- Ba₃MoO₆ [C2/m, #12]: DFT-r2SCAN hole mass (harmonic mean over directions) 1.857 m_e